crystal	space group	method	net magnetic moment [μB per atom]
Ta7Nb12N20	P63/mmc	r²SCAN	0.00
scheelite lanthanum orthoniobate	-	HSE06	0.00